Calculations on RbK2AgO (space group P4/mmm, tetragonal) with r2SCAN+rVV10 yield a volume of 30.6 Å³ per atom. With r2SCAN+rVV10, we obtain for AlAsSe3 (space group C2/m, monoclinic) a volume of 26.5 Å³ per atom. With r2SCAN+rVV10, we obtain for C9H10F6O5 (space group P21, monoclinic) a volume of 9.6 Å³ per atom. Calculations on LaUS3 (space group Pnma, orthorhombic) with DFT (r2SCAN) yield a volume of 24.0 Å³ per atom. Calculations on BaNi10P6 (space group Cmce, orthorhombic) with DFT (r2SCAN) yield a volume of 13.2 Å³ per atom. Calculations on TlIn2PuCl6 (space group P21/c, monoclinic) with r2SCAN+U yield a volume of 32.6 Å³ per atom. Calculations on La6Mg2FeCo (space group R3m, rhombohedral) with DFT (r2SCAN) yield a volume of 30.9 Å³ per atom. With r2SCAN+rVV10, we obtain for SrCaMgSbAs (space group Cmc21, orthorhombic) a volume of 29.3 Å³ per atom.